{"formula": "AgZn2GaS2Se2", "sg": "Cm", "xc": "BEEF-vdW", "volume [Å³ per atom]": 23.5}
{"formula": "Mg2Zn3S5", "sg": "No. 119", "xc": "HISS", "calculated energy band gap [eV]": 4.19}
{"formula": "TlSe-type InGaTe2", "sg": "No. 140", "xc": "TASK", "calculated largest energy gap near the Fermi level [eV]": 0.425, "calculated electronic gap between occupied and empty levels [eV]": 0.425}
{"formula": "Hg2Zn6S5Se3", "sg": "No. 160", "case": "arsenic substitutional on selenium (site 1 of 3), 1-in-9 replacement", "xc": "SOGGA", "remark": "doubtful", "total spin moment m_s of the cell [Bohr magnetons]": 0.246, "largest local spin magnetic moment μ_spin [Bohr magnetons]": 0.046}
{"formula": "In4GaP3Sb2", "sg": "No. 22", "case": "bismuth substitutional on antimony, 1-in-6 replacement", "xc": "r²SCAN+SOC", "remark": "doubtful: it includes the strain energy of another functional's geometry", "substitutional energy [eV]": 0.56}
{"formula": "La2Zr2O5Te2", "sg": "I4/mmm", "case": "(101) surface, 4.1 Å film", "xc": "N12", "remark": "doubtful: it includes the strain energy of another functional's geometry", "surface energy γ [J m⁻²]": 0.70}
{"formula": "TeP2O6F2", "sg": "No. 147", "xc": "rev-vdW-DF2", "calculated smallest direct gap [eV]": 3.770}
{"formula": "NbWS3Se", "sg": "No. 156", "xc": "DFT-LDA", "density of states within about 0.4 eV of the Fermi energy [states/eV per atom]": 0.387}
{"formula": "Cs2NiCl5", "sg": "No. 107", "xc": "r²SCAN+rVV10", "formation energy per atom [eV per atom]": -1.64}
{"formula": "ScCoCuIn", "sg": "No. 216", "xc": "MACE-MPA-0 (machine-learned potential)", "remark": "without LO-TO splitting", "highest phonon wavenumber at q = 0 (without LO–TO splitting) [cm-1]": 203}
{"formula": "Co13Ga3", "sg": "No. 38", "case": "silicon substitutional on gallium (next to 11 Co and 1 Ga), 1-in-6 replacement", "xc": "DFT (PBEsol)", "lattice constant a [Å]": 7.193, "unit-cell edge length b [Å]": 6.659, "unit-cell parameter c [Å]": 7.200, "average distance from the dopant site to its 12 nearest neighbors [Å]": 2.474, "change in cell volume per atom [%]": -0.824}
{"formula": "InSb3STe5", "sg": "No. 8", "case": "two-dimensional structure, 2-layer slab", "xc": "vdW-DF3-opt2", "remark": "doubtful", "VBM depth below vacuum [eV]": 5.30}